Calculated properties

| Crystal | Case | Method | Remark | I_IR per cell (E ⊥ surface) [km/mol] |
|---|---|---|---|---|
| α-cristobalite SiO₂(101) surface with 4.9 single silanol groups per nm² | band of the rock of CH3 bonded to Si (the highest in wavenumber of 3 such; 2 modes per cell) at the reacting site after the step O-H* + SiMe3(OEt) → O-SiMe2(OEt)* + CH4, in-plane cell area of 1.6 nm² | r²SCAN+rVV10 | not checked against measurements; the product may have lower forms | 21 |